Simulation summary

SnZrKF7 (Cmcm) by r²SCAN, of the electrons alone, at long wavelengths => optical birefringence 0.048, refractive index 1.560